(010) Nb2AlTiC4 surface [C2/m, #12], 6.2 Å thick layer by HSE12s => WF 3.79 eV
(101) ZnCuHf4 surface [P4/mcc, #124], 7.9 Å thick layer by PBEsol => WF 3.88 eV
ZrTi2Mn [P4/mmm], (110) surface, 8.5 Å film by HSEsol => WF 4.08 eV
(11-20) GaZnBa surface [P6_3/mmc, #194], 8.7 Å thick layer by rev-vdW-DF2 => WF 3.06 eV
V5MoMn4 [P4/mmm], (101) surface, 11.3 Å film by HSE06 => WF 3.95 eV
Ti4FeNi, (110) film, about 8 Å thick by WC => WF 3.64 eV
(010) ZrY5Sb6 surface [C2/m, #12], 19.3 Å thick layer by r2SCAN+SOC => WF 3.55 eV
Y3NiIn5 [P-62m], (10-10) surface, 19.1 Å film by r2SCAN => WF 3.72 eV